Computed values

O3RuSr (space group I4/mcm), (110) plane strained biaxially by +1.5% / AM05 / net magnetic moment μ 0.32 μB per atom; vs experimental value: unstrained O3RuSr (GdFeO3-type orthorhombic perovskite, Pnma): saturation moment per atom 0.32 μB (approximate)